When a neutral Zn vacancy in Pd3Zn [Pm-3m] (Zn-rich conditions) is calculated with r²SCAN, the formation energy is 2.5 eV.